Compound & Space group & System & Functional & Remark & Result \\
\hline
monoclinic Al$_{4}$TiO$_{8}$ & C2/m & germanium atom occupying an aluminum lattice site (4-fold site), 1 of 12 replaced & r2SCAN & - & lattice parameter a 11.79 Å; unit cell dimension b 2.928 Å; c-axis lattice parameter 9.335 Å; ⟨d⟩ from the doped site to its 4 NNs 1.759 Å; volume change per atom 0.826 % \\
trigonal Na$_{3}$InCl$_{6}$ & P-31c & neutral vacancy on the sodium sublattice (site 2 of 2), 40-atom supercell, elemental reference states & PET-OMat-S (machine-learned potential) & - & E$_{form}$ 3.82 eV \\
monoclinic YHOS & P2$_{1}$/m & zirconium atom occupying an yttrium lattice site, 1 of 8 replaced & r2SCAN & - & lattice parameter a 5.439 Å; unit cell dimension b 3.893 Å; c-axis lattice parameter 6.299 Å; ⟨d⟩ from the doped site to its 3 NNs 2.296 Å; volume change per atom -1.609 % \\
orthorhombic ordered Mg$_{0.5}$Zn$_{0.5}$Se(010) surface & Pmc2$_{1}$ & 14.2 Å slab & r2SCAN+D3(BJ)+SOC & - & conduction band minimum below the vacuum level 3.50 eV \\
BaZn2GeSi & I4mm & Sr substituting for Ba, 1 in 5 & WC & - & electronic DOS in a window of about ±0.4 eV centered on the Fermi energy 0.196 states/eV per atom \\
rhombohedral Na$_{4}$AgCl$_{5}$ & R-3m & - & PBEsol & - & compression modulus 30 GPa \\
monoclinic In$_{4}$AlP$_{2}$Sb$_{3}$(100) surface & C2 & 19.5 Å slab & PET-MAD-S 1.6 (machine-learned potential) & - & surface energy σ 0.77 J/m² \\
wurtzite InN & P63mc & Mn substituting for In, 12.5% Mn & HSEsol & - & net magnetic moment of the simulation cell (spin only) 4 Bohr magnetons \\
tetragonal ZrRhCuSi$_{2}$ & I-4m2 & - & r2SCAN & - & formation enthalpy -0.79 eV atom⁻¹ \\
PtSeTe & P-3m1 & neutral Pt vacancy (next to 3 Se and 3 Te), 36-atom cell, from the pure elements & HSE06+D3(BJ) & doubtful: it includes the strain energy of another functional's geometry & E$_{form}$ 2.92 eV \\
tetragonal NiCu$_{2}$Al & P4/mmm & - & HISS & - & electronic DOS in a window of about ±0.4 eV centered on the Fermi energy 0.307 states/eV per atom \\
monoclinic ordered AlP$_{0.625}$As$_{0.375}$ & Cm & - & r2SCAN & - & lattice parameter a 12.88 Å; unit cell dimension b 7.835 Å; c-axis lattice parameter 6.786 Å; β (conventional cell) 90.00 deg \\